DFT results

Formula & Space group & System & Functional & Surface energy [J m-2] \\
\hline
yttrium oxyborate(221) & Cmc2$_1$ & - & r2SCAN & 1.10 \\
NiPtAl2 & Fm-3m & (331) surface, no spin & r2SCAN & 1.53 \\